DFT results

[r²SCAN+U, of the electrons alone, at long wavelengths] brannerite-type ZnV2O6 (C2/m): optical birefringence = 0.267, refractive index = 2.307
[r²SCAN, of the electrons alone, at long wavelengths] monoclinic ordered In0.5Ga1.5O3 (Cm): optical birefringence = 0.055, refractive index = 1.970
[r²SCAN, of the electrons alone, at long wavelengths] Li2ZrWN4 (Pc): optical birefringence = 0.219, refractive index = 2.535
[HSE06, of the electrons alone, at long wavelengths] TiSn3O8 (Immm): optical birefringence = 0.153, refractive index = 2.079
[r²SCAN, of the electrons alone, at long wavelengths] HfTiO4 (C2/c): optical birefringence = 0.199, refractive index = 2.332; vs experiment: HfTiO4 (orthorhombic, Pbcn): refractive index = 2.08 (film, at 550 nm, as deposited, XPS Hf:Ti 0.48:0.52)
[r²SCAN, of the electrons alone, at long wavelengths] orthorhombic BaMgZnS3 (Pmn2_1): optical birefringence = 0.077, refractive index = 2.139
[r²SCANh, of the electrons alone, at long wavelengths] SrNb2O4 (Pbcm): optical birefringence = 1.089, refractive index = 2.767
[r²SCAN, of the electrons alone, at long wavelengths] cubic CaMg3O4 (Pm-3m): optical birefringence = 0.000, refractive index = 1.804
[r²SCAN, of the electrons alone, at long wavelengths] trigonal barium zinc oxide (P3_121): optical birefringence = 0.012, refractive index = 1.968
[r²SCAN, of the electrons alone, at long wavelengths] double perovskite Ba2ScTaO6 (Fm-3m): optical birefringence = 0.000, refractive index = 2.134
[r²SCAN, of the electrons alone, at long wavelengths] rhombohedral ZnIn3AsSe4 (R3m): optical birefringence = 0.016, refractive index = 2.608
[PBEsol+U, on the structure from r²SCAN+U, of the electrons alone, at long wavelengths] orthorhombic FeTi6SbO16 (Pmmm): optical birefringence = 0.231, refractive index = 2.708
[HSE06, of the electrons alone, at long wavelengths] Li2PdC2 (P-3m1): optical birefringence = 0.058, refractive index = 2.954
[r²SCAN, of the electrons alone, at long wavelengths] smirnite (Bi2O2(TeO3)): optical birefringence = 0.065, refractive index = 2.269; vs experiment: refractive index = 2.36 (smirnite, at 589 nm, middle principal value)
[r²SCAN, of the electrons alone, at long wavelengths] orthorhombic LiBa3Ta2O5(BO3)2F (Amm2): optical birefringence = 0.067, refractive index = 1.893
[r²SCANh, of the electrons alone, at long wavelengths] trigonal In2AlP3 (P3m1): optical birefringence = 0.019, refractive index = 2.870